At the GGA-PBE level, Pt2GeSi in Pmc21, No. 26 (+4.5% shear strain between [100] and [001]) shows a D(E) averaged from about 0.2 eV below to about 0.2 eV above E_F of 0.251 states/eV per atom, an E(ε) − E(0) of 5.004 meV atom⁻¹ and a shearing stress of 2.207 GPa.
At the GGA-PBEsol level, SbCrO3 in P4mm (at 6 GPa) shows an atomic volume of 11 Å^3/atom.
According to GFN1-xTB (tight binding), SnSiGe2 in Pm, No. 6 (Pm order with 44% unlike pairs) has an atomic volume of 25 Å^3/atom.
According to GGA-PBEsol, LiBO2 in I-42d, No. 122 (-0.5% uniaxial strain along [001]) has a static dielectric constant of 8.
According to LAK, TaNbN in Cm has a D(E) averaged from about 0.2 eV below to about 0.2 eV above E_F of 0.330 states/eV per atom.
At the GGA-PBEsol level, CrTiCN in Cm, No. 8 (at 4.5 GPa) shows a maximum first-shell C–neighbour separation r_max of 2.101 Å and a volume strain ε_V of -1.552 %.
According to GGA-PBE, Co4HfZrSi4 in Cmmm (-3% uniaxial strain along [010]) has a lattice parameter a of 5.334 Å, a unit-cell parameter b of 9.347 Å, a lattice parameter c of 5.335 Å, a calculated density of 7.713 g/cm3, a mean nearest-neighbor separation of 2.363 Å and a shortest bond length from Zr to its first coordination sphere of 2.904 Å.
At the GGA-PBEsol level, Ca3Ag3PBi2 in P-6 shows a calculated density of 7.096 g/cm3, a mean nearest-neighbor separation of 2.826 Å, a lattice parameter a of 7.379 Å, a lattice parameter c of 4.431 Å and an avg. NN distance at the Bi site (9 neighbors) of 3.062 Å.